DFT results

ωB97M-V/SMD//B3LYP-D4 with no outer waters gives [WO2(O2)(OH)]⁻(aq) (roughly trigonal bipyramidal, singlet, ligand bound by 2 O; ligand, in any protonation state: peroxide) a W partial atomic charge (IAO) of 2.09 e, an O2 ligand charge (IAO) of -1.04 e, an average partial charge on an oxo oxygen atom from intrinsic atomic orbital analysis of -0.81 e, a net IAO charge on coordinated hydroxide of -0.43 e and a partial charge on the most positive H atom from intrinsic atomic orbital analysis of 0.417 e.
ωB97M-V/SMD//B3LYP-D4 with no outer waters predicts that the aqueous [WO2(C6H5O)(OH)(H2O)2] complex (distorted octahedral, singlet, ligand bound by 1 phenolic O; ligand, in any protonation state: phenolate) has a W partial atomic charge (IAO) of 2.05 e, an intrinsic atomic orbital charge on the phenolate ligand of -0.46 e, an average partial charge on an oxo oxygen atom from intrinsic atomic orbital analysis of -0.72 e, a net IAO charge on coordinated hydroxide of -0.43 e, a mean IAO charge of the aqua ligands of 0.15 e and a partial charge on the most positive H atom from intrinsic atomic orbital analysis of 0.437 e.
ωB97M-V/SMD//B3LYP-D4 with no outer waters predicts that [WO(HO2)(O2)2(H2O)]⁻(aq) (distorted pentagonal bipyramidal, singlet, ligand bound by 5 O, protonated at O; ligand, in any protonation state: peroxide) (remark: a structure keeps a stray imaginary mode) has a W partial atomic charge (IAO) of 2.04 e, an avg. IAO charge on a bound O2 ligand of -0.97 e, a HO2 ligand charge (IAO) of -0.52 e, a partial charge of the oxo oxygen in the intrinsic atomic orbital basis of -0.68 e, an IAO charge on the water ligand of 0.10 e and a partial charge on the most positive H atom from intrinsic atomic orbital analysis of 0.427 e.
ωB97M-V/SMD//B3LYP-D4 with no outer waters predicts that the aqueous [W(OH)4(H2O)2] complex (distorted octahedral, triplet) has a W partial atomic charge (IAO) of 1.73 e, an average net charge per OH⁻ ligand from IAO population analysis of -0.51 e, a mean IAO charge of the aqua ligands of 0.16 e, a partial charge on the most positive H atom from intrinsic atomic orbital analysis of 0.438 e and a spin density condensed to the tungsten atom of 1.84.
ωB97M-V/SMD//B3LYP-D4 with no outer waters predicts that [WO(OH)5]²⁻(aq) (octahedral, doublet) has a W partial atomic charge (IAO) of 1.89 e, an average net charge per OH⁻ ligand from IAO population analysis of -0.61 e, a partial charge of the oxo oxygen in the intrinsic atomic orbital basis of -0.84 e, a partial charge on the most positive H atom from intrinsic atomic orbital analysis of 0.376 e and a spin density condensed to the tungsten atom of 0.94.
ωB97M-V/SMD//B3LYP-D4 with no outer waters predicts that aqueous [WO(OH)3(H2O)2] (distorted octahedral, doublet) has a W partial atomic charge (IAO) of 1.91 e, a partial charge of the oxo oxygen in the intrinsic atomic orbital basis of -0.72 e, an average net charge per OH⁻ ligand from IAO population analysis of -0.50 e, a mean IAO charge of the aqua ligands of 0.16 e, a partial charge on the most positive H atom from intrinsic atomic orbital analysis of 0.447 e and a spin density condensed to the tungsten atom of 0.96.
ωB97M-V/SMD//B3LYP-D4 with no outer waters predicts that the aqueous [WO(C6H4O2)(OH)2(H2O)] complex (distorted octahedral, singlet, ligand bound by 2 phenolic O; ligand, in any protonation state: catecholate) has a W partial atomic charge (IAO) of 2.12 e, an intrinsic atomic orbital charge on the catecholate ligand of -0.96 e, an average net charge per OH⁻ ligand from IAO population analysis of -0.34 e, a partial charge of the oxo oxygen in the intrinsic atomic orbital basis of -0.62 e, an IAO charge on the water ligand of 0.13 e and a partial charge on the most positive H atom from intrinsic atomic orbital analysis of 0.436 e.